Calculations on KB2NbO6 in R-3 with GW (G0W0@HSE06) yield a theoretical band gap Eg of 5.34 eV. Calculations on TiRu3C2N2 in I4/mmm with rev-vdW-DF2 yield a theoretical band gap Eg of 0.00 eV. Calculations on rhombohedral AlB₃As₄ in R3m, rhombohedral (at 10 GPa) with AM05 yield a theoretical band gap Eg of 0.00 eV. With HSEsol, we obtain for HfZrPtSe6 in P3m1 (+1.12% shear strain between [11-20] and [1-100]) a theoretical band gap Eg of 0.50 eV.